DFT results

DFT (r2SCAN) run on HoLiS2 (space group R-3m) finished: mean Bader atomic volume of lithium = 3.9 Å³, mean Bader atomic volume of holmium = 14.8 Å³, mean Bader atomic volume of sulfur = 30.9 Å³